Computed values

At the r²SCAN level, a neutral Cu vacancy in CuPtS2 [Pmna] (Cu-rich) shows a ΔE_f of 1.26 eV.
At the r²SCAN level, the (105) facet of thulium nickel germanide TmNi2Ge2 [I4/mmm, no. 139] (no spin) shows a vacuum work function of 4.15 eV.
According to HSE06, the lead titanium oxide PbTi9O20 [C2/m, no. 12] has a computed electronic band gap of 3.11 eV.
At the G0W0 with the Bethe-Salpeter equation (from r2SCAN) level, karrooite (MgTi2O5) [Cmcm, no. 63] shows a computed optical energy gap from BSE on top of G0W0 of 4.25 eV, a lowest direct exciton energy (G0W0+BSE) of 4.30 eV and a computed exciton binding energy included in the optical gap of 0.67 eV. When MgTi2O5 (Cmcm) is measured, the band gap is 3.6 eV (298 K).
According to HSE06, orthorhombic Rb2MoO4 [Pnma, no. 62] has a computed electronic band gap of 6.17 eV.
At the a calculation of the electrons' pair interaction (RPA screening on LDA's bands, with Morel-Anderson retardation) level, the Rh-Pd compound Rh2Pd3 [R-3m, no. 166] shows a μ* (ħω_ph = 25 meV) of 0.17.
At the r²SCAN level, the titanium zinc nitride Ti2ZnN [Cmcm, no. 63] shows a heat of formation of -1.18 eV atom⁻¹.
At the r²SCAN level, the (116) facet of Zr-Pd-Al compound ZrPd2Al5 [I4/mmm, no. 139] shows a surface energy of 1.65 J m-2.
At the HSE06 level, the strontium cadmium oxide Sr2CdO3 [Immm, no. 71] shows a computed electronic band gap of 3.23 eV.
At the r²SCAN level, BaPd2Zn2 [I4/mmm] shows a heat of formation of -0.53 eV atom⁻¹.
At the HSE06 level, cubic Na3SbSe4 shows a computed electronic band gap of 1.93 eV.
According to r2SCAN+U+rVV10, the (011) facet of VO2(M1) [P2_1/c, no. 14] has a surface energy of 0.67 J m-2.
At the r2SCAN+rVV10 level, the (031) surface of Ca3Ni2Al9 [Immm] (no spin) shows a vacuum work function of 3.61 eV.
At the HSE06 level, ZnInAsTe [R3m, no. 160] shows a computed direct gap E_g^dir of 1.02 eV.
At the r²SCAN level, the lanthanum germanide LaGe [Cmcm, no. 63] shows a surface energy of the most stable facet and termination of 0.77 J m-2.
At the HSE06 level, spinel CdSc2Se4 shows a computed direct gap E_g^dir of 1.37 eV and a computed SOC-corrected band gap of 1.22 eV.
At the the study of a defect (r2SCAN, against HSE06's band edges) level, a substitutional S atom (S_Si) in open-framework Si (Si24) shows a ΔE_f of the defect at midgap under optimal growth conditions for its formation of 2.21 eV and a mid-gap defect formation energy minimised over sites and allowed chemical potentials of 2.11 eV.
According to HSE06, β-HfMo2O8 [C2/c, no. 15] has a heat of formation of -2.36 eV atom⁻¹.
According to r2SCANh, Cs2GeCl6 [Fm-3m, no. 225] has a computed direct gap E_g^dir of 3.47 eV, a D_calc of 3.32 g cm⁻³ and a formation energy with respect to competing phases of -47 meV per atom. In the lab, it shows a density of 3.45 g/cm³ ((NH4)2PtCl6 type, single crystal).
At the r2SCAN+rVV10 level, the hafnium niobium boride HfNbB2 [Amm2, no. 38] shows a D_calc of 10.09 g cm⁻³, a formation energy with respect to competing phases of 8 meV per atom, a cohesive energy of 7.36 eV atom⁻¹ and a Fermi-level density of states of 0.33 per eV per atom.
At the a search for surface states (r2SCAN) level, the barium tin oxide BaSn3O4 [P-62c, no. 190] shows a computed band gap narrowing due to unoccupied surface states of 0.00 eV, a computed in-gap extent of occupied surface states above the bulk VBM of 0.00 eV and a computed combined extension of occupied and unoccupied surface states into the gap of 0.00 eV.
According to r²SCAN, the titanium tantalum nitride TiTaN [P4/nmm, no. 129] has a heat of formation of -1.25 eV atom⁻¹.
According to r²SCAN, the Th-Ir-Sn compound ThIrSn [P-62m, no. 189] has a volume per atom of 22.7 Å³ per atom.
At the r²SCAN level, the niobium vanadium carbide Nb2VC2 [R-3m, no. 166] shows an incompressibility of 247 GPa.